Calculated properties

## antipolar orthorhombic (Pbca) Hf0.5Zr0.5O2 with Al on 6.25% of the cation sites and compensating vacancies on 1.56% of the O sites, clamped to the polar phase's (001) plane at +1% biaxial strain, in its own lowest orientation, one quasi-random Hf15Zr15Al2O63 cell
r2SCAN results
remark: not checked against measurements
film energy relative to the polar orthorhombic phase (Pca2_1) film: 6.3 meV per formula unit

## wurtzite zinc monoxide [P6₃mc], Cr(Zn), charge +1, spin 3/2, about Cs symmetry, nucleus: O with 1 Cr at 1.89 Å and 3 Zn at 2.04 Å, 1.89 Å from the atom with the most spin
HSE06 results
p-projected spin magnetization within the atom's PAW sphere: 0.003 electrons

## Ti₂AlN [P6₃/mmc], V_N–C complex
r2SCAN+rVV10 on rescaled r2SCAN geometries results
remark: not checked against measurements; the lowest interstitial has a host atom off its site, which may take a high barrier to reach; in the undisturbed crystal it would dissolve less, bind to vacancies more strongly and perhaps move faster
log₁₀(N_vac/N_host) for a trapped C fraction of 0.5 at T = 100 °C: -49.4
log₁₀(N_vac/N_host) for a trapped C fraction of 0.5 at T = 400 °C: -27.3
log₁₀(N_vac/N_host) for a trapped C fraction of 0.5 at T = 800 °C: -17.1

## amorphous In-Zn-O with In:Zn = 2:1, O atom (bonded to 2 In and 2 Zn; 3.34 Å from the defect) at interstitial H (charge -1; as H on metal; nearest metals Zn at 1.7 Å, In at 1.9 Å, Zn at 2.8 Å, Zn at 3.0 Å and Zn at 3.4 Å)
LAK on r2SCAN geometries results
remark: such values missed their lab check; a learned potential made the glass; usually not the lowest form at this charge; includes a lasting rearrangement of the glass
¹⁷O quadrupolar coupling constant C_Q: 4.42 MHz